Computed values

According to WC, CoAu7 (Fm-3m, cubic) (remark: not the ground state) has a mean atomic volume of 16.5 Å3/atom.
At the r2SCAN+D3(BJ) level, Ba2BiSb3O8 (Cm, monoclinic) shows a mean atomic volume of 20.3 Å3/atom.
According to HSE06 hybrid DFT, CrRu8 (I4/mmm) has a mean atomic volume of 13.1 Å3/atom.
At the DFT (PBEsol) level, Sr3Sc4O9 (R3, rhombohedral) shows a mean atomic volume of 13.6 Å3/atom.
According to r2SCAN+rVV10, Ti8SiC3 (R-3m, rhombohedral) has a mean atomic volume of 14.7 Å3/atom.
At the EAM (force field) level, NiAg4 (I4/mmm, tetragonal) shows a mean atomic volume of 16.1 Å3/atom.
At the r2SCAN meta-GGA level, LuBiAl2O6 (P4/mmm) shows a mean atomic volume of 10.2 Å3/atom.
At the r2SCAN meta-GGA level, Ba2Ag2Pd2Sb3 (I-4m2, tetragonal) shows a mean atomic volume of 27.4 Å3/atom.